DFT results

- In₂Ga₄PSb₅ (#156): PBEsol+D3(BJ) computed HOMO-LUMO energy gap ΔE_HL 0.000 eV
- WPd₂ intermetallic (#139): PBEsol DOS within ~0.4 eV of E_F 0.718 states/eV per atom, shear modulus (VRH average) 104.3 GPa, VRH Young's modulus 273.8 GPa, elastic stiffness c11 436.9 GPa, elastic stiffness c12 114.8 GPa, elastic stiffness c13 181.1 GPa